DFT results

Hf on Si's site near the interface of SiO2 on the polar faces of 4H-SiC (2.5 Å into the amorphous SiO2 from interface 2, the C face, (000-1), of 4H-SiC against SiO2, at a site bonded to 1 C + 3 O) was studied in DFT (r2SCAN) (remark: one site in one model; a metastable level in HSE06; includes a wider rearrangement of the stack; its rebonding leaves an atom further out short of a bond; the same calculation in HSE06 missed its lab check), where its +1/0 trap level above the valence band edge of 4H-SiC equals 1.33 eV and its 0/-1 trap level above the valence band edge of 4H-SiC equals 0.72 eV.